Within PBE+D3(BJ), ZrSn4S8Se2 in P3m1 (+1.5% (0001) biaxial strain, out-of-plane dimension fixed) is found to have a calculated band gap of 0.73 eV.
Within PBEsol, YNi2B2Si in I4/mmm is found to have a N(E) within ~0.2 eV of EF of 0.342 states/eV per atom, a direction-averaged ωp of 4.737 eV, a bare in-plane plasma frequency ωp,ab of 4.789 eV, a c-axis Drude plasma frequency of 4.630 eV, a direction-averaged resistivity scaling figure of merit (ρ0λ) of 12.77 10⁻¹⁶ Ω m² and a basal-plane ρλ of 12.62 10⁻¹⁶ Ω m².
Within PBEsol, vacancy-ordered double perovskite cesium platinum iodide is found to have a bulk modulus B of 11 GPa.
rutile-type zinc fluoride (-3% axial strain in the [001] direction) was studied in PBE, where its total (electronic + ionic) dielectric constant equals 8.2.